Calculated properties

At the PBEsol on HSE06 geometries level, nickel on the gallium site in GaN (charge -1, spin 1, about C1 symmetry, nucleus: Ga with 4 N at 1.90 to 1.96 Å, 3.17 Å from the atom with the most spin) shows a C$_Q$(⁶⁹Ga) of -12.1 MHz and a ∫(ρ↑ − ρ↓) dV over the atom's Voronoi cell of 0.003 electrons.